Calculated properties

## amorphous Ga-Zn mixed oxide with a molar Ga-to-Zn ratio of 1:1, H atom (of a hydroxyl; nearest O at 1.019 and 1.53 Å; its O has Ga at 1.98 Å (which has 5 O), Zn at 1.98 Å (4 O), Zn at 2.00 Å (4 O)) at interstitial H (charge +1; as a hydroxyl; nearest metals Zn at 2.3 Å, Ga at 2.3 Å, Zn at 2.4 Å, Ga at 2.6 Å and Ga at 2.6 Å)
DFT (r2SCAN) results
remark: such values missed their lab check, which had only other elements; a learned potential made the glass
²H C_Q: 0.149 MHz
EFG asymmetry parameter η: 0.04